Calculated properties

Q: What does PET-OMat-S (machine-learned potential) give for hafnium titanium vanadium silicide (HfTiV$_{2}$Si$_{4}$) (Pm)?
A: The Voigt–Reuss–Hill shear modulus is 89.25 GPa and the aggregate Young's modulus Y (VRH) is 225.1 GPa.

Q: What does PET-OMat-S (machine-learned potential) give for Cs2HfMgBr6 (P-3m1)?
A: The Voigt–Reuss–Hill shear modulus is 3.59 GPa, the aggregate Young's modulus Y (VRH) is 9.81 GPa, the C$_{11}$ is 15.15 GPa, the C$_{12}$ is 7.80 GPa, the C$_{13}$ is 8.98 GPa and the C$_{33}$ is 39.05 GPa.

Q: What does PET-MAD-S 1.6+D3(BJ) (machine-learned potential) give for ZnSiN2 (R3m)?
A: The Voigt–Reuss–Hill shear modulus is 100.1 GPa, the aggregate Young's modulus Y (VRH) is 255.8 GPa, the C$_{11}$ is 355.1 GPa, the C$_{12}$ is 116.0 GPa, the C$_{13}$ is 99.84 GPa and the C$_{33}$ is 387.3 GPa.

Task: estimate the GFN1-xTB (tight binding) result for In$_{4}$SbP$_{3}$ (P$\bar{4}$3m).
Answer: Voigt–Reuss–Hill shear modulus 15.04 GPa, aggregate Young's modulus Y (VRH) 41.75 GPa, C$_{11}$ 78.52 GPa, C$_{12}$ 54.09 GPa, C$_{44}$ 17.28 GPa and Poisson's ratio (Voigt–Reuss–Hill average) 0.388

Q: What does PET-MAD-S 1.6 (machine-learned potential) give for Tl$_{4}$ClBr$_{3}$ (Cmmm)?
A: The Voigt–Reuss–Hill shear modulus is 7.94 GPa and the aggregate Young's modulus Y (VRH) is 21.19 GPa.

Q: What does GFN1-xTB (tight binding) give for In$_{2}$PAs (P$\bar{4}$m2)?
A: The Voigt–Reuss–Hill shear modulus is 17.23 GPa, the aggregate Young's modulus Y (VRH) is 47.21 GPa, the ΔE (vs. P3m1 phase) is -10.14 meV atom⁻¹, the Poisson's ratio (Voigt–Reuss–Hill average) is 0.370, the empirically predicted hardness H$_{V}$ is 2.602 GPa and the speed of sound (longitudinal, polycrystalline) is 4.040 km s⁻¹.

Q: What does r²SCAN+rVV10 give for Li2ZrWO6 (P4/m)?
A: The Voigt–Reuss–Hill shear modulus is 88.84 GPa, the aggregate Young's modulus Y (VRH) is 222.8 GPa, the C$_{11}$ is 229.2 GPa, the C$_{12}$ is 118.3 GPa and the C$_{13}$ is 53.81 GPa.

Task: estimate the PET-OMAD-S (machine-learned potential) result for Hf2Ta5N7 (C2/m).
Answer: Voigt–Reuss–Hill shear modulus 125.0 GPa and aggregate Young's modulus Y (VRH) 327.8 GPa

Q: What does MACE-MPA-0 (machine-learned potential) give for lithium tantalum niobium oxide (Li$_{2}$TaNbO$_{6}$) (R$\bar{3}$)?
A: The Voigt–Reuss–Hill shear modulus is 95.42 GPa, the aggregate Young's modulus Y (VRH) is 233.7 GPa, the C$_{11}$ is 266.2 GPa, the C$_{12}$ is 56.12 GPa, the C$_{13}$ is 94.57 GPa and the C$_{33}$ is 250.2 GPa.

Task: estimate the MACE-MPA-0 (machine-learned potential) result for ruthenium cobalt platinum silicide (Ru$_{2}$CoPtSi$_{8}$) (P4mm).
Answer: Voigt–Reuss–Hill shear modulus 32.26 GPa, aggregate Young's modulus Y (VRH) 90.87 GPa, C$_{11}$ 185.9 GPa, C$_{12}$ 140.3 GPa, C$_{13}$ 162.0 GPa and C$_{33}$ 216.2 GPa

Q: What does MACE-MPA-0+D3(BJ) (machine-learned potential) give for Li$_{2}$AsTaO$_{6}$ (R3)?
A: The Voigt–Reuss–Hill shear modulus is 50.38 GPa, the aggregate Young's modulus Y (VRH) is 127.3 GPa, the C$_{11}$ is 243.4 GPa, the C$_{12}$ is 99.68 GPa, the C$_{13}$ is 17.29 GPa and the C$_{33}$ is 127.2 GPa.

Task: estimate the DFT (PBEsol) result for indium aluminum phosphide (InAl$_{2}$P$_{3}$) (P3m1) (on the lattice of InAl2As3).
Answer: Voigt–Reuss–Hill shear modulus 38.19 GPa, aggregate Young's modulus Y (VRH) 90.23 GPa, C$_{11}$ 102.8 GPa, C$_{12}$ 22.21 GPa and C$_{13}$ 15.68 GPa